DFT results

With PBEsol on rescaled r2SCAN geometries, we obtain for a freestanding 2.9 nm (100) film of tantalum monocarbide (Fm-3m, cubic) (13-monolayer film, J ∥ [011], 300 K) (remark: not checked against measurements) a conductance per unit width in the ballistic limit of 38.3 G₀/nm, an area-normalized ballistic conductance of 1.03 ×10¹⁵ S/m², a per-area ballistic conductance ratio (G/A)/(G/A)_bulk of 0.948 and a (σ/τ)/(σ/τ)_bulk at equal constant τ of 0.874. Calculations on an N atom (bonded to 5 Ti at 2.04 to 2.11 Å; 2.1 Å from the defect's centre; 2.2 Å into the electrode from the electrode's outer plane) at a Ti vacancy (in the electrode's outer plane) in a stack of a-SiO2 between two TiN(001) contacts (1.7 extra O/nm²) with LAK ΔSCF on r2SCAN geometries (remark: atoms' shifts narrowly missed their lab check; one small model of the interface) yield a N 1s XPS peak position in binding energy (EF = 0, calibrated to one measured peak) of 396.59 eV and a ΔEB(N 1s) relative to the electrode-interior average without the defect of -0.58 eV. With RPBE-D3//r2SCAN+rVV10, we obtain for Pt(MeCp)Me3 adsorbed on bare In0.5Ga0.5As(110) (not dissociated, surface concentration 0.69E14 cm-2) (remark: the same calculation in r2SCAN+rVV10 missed its lab check; partly dissociated, with a bond stretched by over 18%; the alloy is an ordered stand-in) an Ead (negative values indicate attraction to the surface) of -0.99 eV. Calculations on diffusion of the Re_Au-V_Au complex in gold (Fm-3m, cubic) (path: the lowest for long-range travel) with DFT-r2SCAN yield a diffusion barrier of 1.21 eV. With r2SCAN molecular dynamics, we obtain for the recoil ejection of H from the surface of initially bare Mo(110), then modified (added H: 21.5 per nm²) (kick along the outward normal to the H atom, which has 2 H-Mo bonds to the surface and is outermost, 0.84 nm² cell at 0 K) (remark: not checked against measurements) an estimated residual outward kinetic energy of H after escape, for a recoil energy of 2.728 eV of 0.09 eV and an estimated residual outward kinetic energy of H after escape, for a recoil energy of 3.986 eV of 1.34 eV. Calculations on the etch step (*O)2SiF2 + CF3(g) → (*O)SiF2(CF3) + *O• (CF3• breaking the Si-O back bond, from the Si side; once the site has reacted with 1 HF) on α-cristobalite SiO2(101) with 4.9 F per nm² (1.63 nm² cell) with HSE06-D3(BJ)//r2SCAN+rVV10 (remark: its electronic state is in doubt) yield a computed Eg of the thin slab at the TS, surface states included of 1.43 eV. Calculations on an O atom (in C8H18HfO2; bonded to C and Hf) of the adsorbed product of the step O-H* + O-Hf(OtBu)3* → (O)2Hf(OtBu)2* + tBuOH (earlier: Hf(OtBu)4 binds at O-H and loses OtBu as tBuOH) on (-111)-oriented monoclinic HfO2 after surface hydroxylation (2.3 × 10¹⁴ terminal and 2.3 × 10¹⁴ bridging OH groups/cm²) (adsorption density 0.76 nm⁻²) with r2SCAN ΔSCF on r2SCAN+rVV10 geometries (remark: its lab check passed, but had no case like this; the product may have lower forms) yield a binding energy Eb of the oxygen 1s level with respect to the vacuum level of the surface without adsorbates (calibrated to one measured line) of 536.05 eV, an oxygen 1s core-electron binding energy shift (ΔCEBE) from the same level in the substrate of 0.85 eV, an initial-state O 1s chemical shift referenced to the substrate signal of 0.15 eV and a final-state contribution to the O 1s core-level shift relative to the substrate peak of 0.70 eV. With ωB97M-V//ωB97X-D3(BJ), we obtain for the gas-phase dissociation CoCp(CO)(N2)⁻ (in loosely held pieces) → CoCp(CO)⁻ + N2 (remark: not checked against measurements; the double hybrid and the other functionals disagree; spin-contaminated) a dissociation energy at 0 K of 0.06 eV. With DD-PBE0 on HSE06 geometries, we obtain for substitutional Ir on the Zr site (IrZr) in monoclinic zirconium oxide (charge 0, spin 1/2, about C1 symmetry, nucleus: Zr with 7 O at 2.05 to 2.26 Å, 3.2 Å from the atom with the most spin) an atomic spin population (Voronoi partitioning) of 0.002 electrons. Calculations on Ta on Sb's site in BiSbTe3 (P2/m) (an ordered alloy, in the growth that favours it most, with chemical potentials relative to the elements of -0.84 eV for Ta and 0 eV for Sb) with r2SCAN+rVV10 with HSE06 band edges (remark: an unsure finite-size correction; not checked against measurements) yield an energy of formation for net charge +2 with the electron chemical potential at the VBM of 0.42 eV, an energy of formation for net charge +1 with the electron chemical potential at the VBM of 0.85 eV, an energy of formation for net charge 0 with the electron chemical potential at the VBM of 1.40 eV and a midgap formation energy of 1.03 eV. With DFT-PBEsol, we obtain for randomly distributed B_Si substitutional defects in cobalt monosilicide (P2_13, cubic) (12.0 per 100 lattice sites, i.e. 24% of the Si sublattice, ferromagnetic initialization) a root mean square deviation (RMSD) of atomic positions from the lattice sites of 0.14 Å and a peak principal strain w.r.t. the perfect crystal of equal volume, any cell, error up to 2 percentage points of 0.5 %. With r2SCAN+rVV10, we obtain for the reaction HBr(g) → HBr(surface, split or whole) on β-Si3N4 (10-10) facet taken from the bare state to a loading of 4.5 adsorbed HBr per nm² (1.32 nm² supercell) (remark: not checked against measurements; a rebuilt layer, which a real surface needn't reach) an average ΔE of reaction over the coverage range from zero to the present coverage of -3.67 eV and a mean differential reaction energy over the coverage step from 3.0 per nm² to this coverage of -2.57 eV. Calculations on an O atom (bonded to 2 Ga and 1 Zn; 2.66 Å from the defect) at an O vacancy holding one H (charge +1; as H on metal; the missing O was bonded to 2 Ga and 2 Zn; nearest metals Ga at 2.2 Å, Zn at 2.4 Å, Ga at 2.4 Å, Zn at 2.6 Å and Ga at 3.5 Å) in amorphous Ga-Zn oxide (Ga:Zn = 2:1) with DFT-r2SCAN (remark: not checked against measurements; a learned potential made the glass; without the cell's charged background, about 0.2 eV higher per unit of positive charge; with the core hole its sign may differ) yield an initial-state contribution to the O 1s binding energy shift from the average over O atoms in the defect-free film of 0.54 eV and an initial-state O 1s core-level shift (CLS) from the same atom's binding energy in the pristine structure of 0.29 eV. Calculations on the reaction Si-N + H2 → Si-H + H-N of one molecule with one Si-N bond in Si4O5N2 in the amorphous state (in the product, for one typical 1.73 Å Si–N bond, with the attacked Si bonded to 2 O and 2 N and the leaving N to 3 Si at 131° and 131° to the bond) with r2SCAN+rVV10 (remark: a learned potential made the glass; the attacked bond doesn't fully break) yield a Bader effective charge of the Si being attacked of 3.12 e, a partial charge (Bader) on the leaving N of -2.00 e, a Bader charge q of the attacking H from the incoming molecule of -0.70 e and an AIM charge on the hydrogen atom being transferred of 0.46 e. With DFT-PBEsol, we obtain for Al at the coincidence boundary between Ru (0001) and TiN (001) (solute coverage 1 atom per 1.01 nm², 16:11 coincidence cell, 4.3° rotation, TiN strained 3.1% and -0.2%) (remark: the same calculation in r2SCAN missed its lab check; an idealized interface, with no sites tried inside the TiN) a change in Griffith work of interfacial separation per solute atom (Rice-Wang, negative if embrittling), solute on the TiN fracture surface of 2.24 eV. Calculations on parallel-stacked bilayer WS2 along the AbA BcB → AbA CaC sliding path (site order: bottom to top, uppercase = anion) with rev-vdW-DF2 (remark: not checked against measurements; this method probably binds layers somewhat too strongly) yield an interlayer cohesive energy of 22.25 meV/Å^2, an interlayer sliding barrier of 15.34 meV per unit cell and an E_barrier/A for interlayer sliding of 1.762 meV/Å^2.